DFT results

HP3-silicon(IV) sulfide (wavelength: 248, thickness: 2000, diameter: 50, bias: 3, gap: HSE06, bands: semilocal, shift: 0.4) was studied in AMSET (on r²SCAN's bands) (remark: with an input set by hand), where its mobility of electrons in the photodiode equals 95.7 cm²/(V s) and its mobility of holes in the photodiode equals 23.9 cm²/(V s).
Within AMSET (on r²SCAN's bands), PdSiS₃ in C2/m (wavelength: 443, thickness: 2000, diameter: 50, bias: 3, gap: HSE06, bands: semilocal) is found to have a mobility of electrons in the photodiode of 298.8 cm²/(V s) and a mobility of holes in the photodiode of 27.3 cm²/(V s).
BaGe₂PN₅ in P2₁2₁2₁ (wavelength: 248, thickness: 2000, diameter: 50, bias: 3, gap: HSE06, bands: semilocal, shift: 0.44) was studied in AMSET (on r²SCAN's bands) (remark: with an input set by hand), where its mobility of electrons in the photodiode equals 92.1 cm²/(V s) and its mobility of holes in the photodiode equals 10.3 cm²/(V s).
Zn₄Ga₅Al₃O₁₆ in R3m was studied in AMSET (on r²SCAN's bands), where its mobility of electrons in the photodiode equals 258.0 cm²/(V s) and its mobility of holes in the photodiode equals 6.0 cm²/(V s).
Within AMSET (on r²SCAN's bands), MgZnGe₂As₄ in P222₁ is found to have a mobility of electrons in the photodiode of 4490.5 cm²/(V s) and a mobility of holes in the photodiode of 411.2 cm²/(V s).
Within AMSET (on r²SCAN's bands), ZnSn₂O₅ in Cmcm is found to have a mobility of electrons in the photodiode of 104.6 cm²/(V s) and a mobility of holes in the photodiode of 7.1 cm²/(V s).
InGeAsS in P6₃mc (wavelength: 580, thickness: 500, diameter: 5, bias: 0, gap: HSE06, bands: semilocal) was studied in AMSET (on r²SCAN's bands), where its mobility of electrons in the photodiode equals 321.6 cm²/(V s) and its mobility of holes in the photodiode equals 236.7 cm²/(V s).
Within AMSET (on r²SCAN's bands), ZrTaN₃ in R3̄ (wavelength: 355, thickness: 2000, diameter: 80, bias: 5, gap: HSE06, bands: semilocal) is found to have a mobility of electrons in the photodiode of 125.9 cm²/(V s) and a mobility of holes in the photodiode of 57.8 cm²/(V s).
BaCd₂As₂ in Pnma (wavelength: 940, thickness: 600, diameter: 5, bias: 1.2, gap: HSE06, bands: hse06) was studied in AMSET (on HSE06's bands), where its mobility of electrons in the photodiode equals 458.7 cm²/(V s) and its mobility of holes in the photodiode equals 77.3 cm²/(V s).
Within AMSET (on r²SCAN's bands), HfOS (hafnium oxysulfide) in Pnma (wavelength: 355, thickness: 2000, diameter: 80, bias: 5, gap: HSE06, bands: semilocal) is found to have a mobility of electrons in the photodiode of 26.3 cm²/(V s) and a mobility of holes in the photodiode of 42.9 cm²/(V s).
Within AMSET (on r²SCAN's bands), ordered CdSe₀.₂₅S₀.₇₅ in P4̄m2 (wavelength: 405, thickness: 500, diameter: 20, bias: 1.2, gap: HSE06, bands: semilocal) is found to have a mobility of electrons in the photodiode of 317.9 cm²/(V s) and a mobility of holes in the photodiode of 17.4 cm²/(V s).
CuBS₂ in Cc was studied in AMSET (on r²SCAN's bands), where its mobility of electrons in the photodiode equals 48.3 cm²/(V s) and its mobility of holes in the photodiode equals 36.8 cm²/(V s).
Ce₂CdN₂Se₂ in P4₂/nmc was studied in AMSET (on r²SCAN's bands), where its mobility of electrons in the photodiode equals 0.3 cm²/(V s) and its mobility of holes in the photodiode equals 45.8 cm²/(V s).
Within AMSET (on r²SCAN's bands), CdZn2Ge3As2P4 in Fdd2 is found to have a mobility of electrons in the photodiode of 2647.6 cm²/(V s) and a mobility of holes in the photodiode of 634.3 cm²/(V s).
chalcopyrite magnesium silicon arsenide was studied in AMSET (on HSE06's bands), where its mobility of electrons in the photodiode equals 404.5 cm²/(V s) and its mobility of holes in the photodiode equals 345.6 cm²/(V s).
Within AMSET (on r²SCAN's bands), CaAs₂O₆ in P3̄1m (wavelength: 193, thickness: 2000, diameter: 80, bias: 5, gap: HSE06, bands: semilocal) is found to have a mobility of electrons in the photodiode of 64.3 cm²/(V s) and a mobility of holes in the photodiode of 3.0 cm²/(V s).
Within AMSET (on HSE06's bands), chalcopyrite zinc germanium diarsenide (wavelength: 850, thickness: 800, diameter: 10, bias: 2.8, gap: HSE06, bands: hse06) is found to have a mobility of electrons in the photodiode of 10293.2 cm²/(V s) and a mobility of holes in the photodiode of 678.2 cm²/(V s).
SrCd(CN₂)₂ in R3̄m (wavelength: 248, thickness: 2000, diameter: 50, bias: 3, gap: HSE06, bands: semilocal) was studied in AMSET (on r²SCAN's bands), where its mobility of electrons in the photodiode equals 14.6 cm²/(V s) and its mobility of holes in the photodiode equals 5.5 cm²/(V s).
Within AMSET (on r²SCAN's bands), YInS₂ in R3̄m (wavelength: 355, thickness: 2000, diameter: 50, bias: 3, gap: HSE06, bands: semilocal) is found to have a mobility of electrons in the photodiode of 7.9 cm²/(V s) and a mobility of holes in the photodiode of 38.2 cm²/(V s).
W₂P₄TeSe₃ in Pm (wavelength: 630, thickness: 500, diameter: 5, bias: 0, gap: HSE06, bands: semilocal) was studied in AMSET (on r²SCAN's bands), where its mobility of electrons in the photodiode equals 306.0 cm²/(V s) and its mobility of holes in the photodiode equals 151.5 cm²/(V s).
Within AMSET (on r²SCAN's bands), zinc-blende InP in F-43m (wavelength: 670, thickness: 2000, diameter: 20, bias: 3, gap: HSE06, bands: semilocal, shift: 0.35) (remark: with an input set by hand) is found to have a mobility of electrons in the photodiode of 3085.5 cm²/(V s) and a mobility of holes in the photodiode of 137.3 cm²/(V s).
K₃NaSn₄O₆ in R3 (wavelength: 580, thickness: 600, diameter: 10, bias: 0.5, gap: HSE06, bands: semilocal) was studied in AMSET (on r²SCAN's bands), where its mobility of electrons in the photodiode equals 20.2 cm²/(V s) and its mobility of holes in the photodiode equals 105.7 cm²/(V s).
In₃PS₃ in C222₁ (wavelength: 355, thickness: 2000, diameter: 50, bias: 3, gap: HSE06, bands: semilocal) was studied in AMSET (on r²SCAN's bands), where its mobility of electrons in the photodiode equals 160.7 cm²/(V s) and its mobility of holes in the photodiode equals 6.1 cm²/(V s).
Within AMSET (on r²SCAN's bands), HgCdAsI in Pna21 (wavelength: 355, thickness: 2000, diameter: 80, bias: 5, gap: HSE06, bands: semilocal) is found to have a mobility of electrons in the photodiode of 69.0 cm²/(V s) and a mobility of holes in the photodiode of 3.2 cm²/(V s).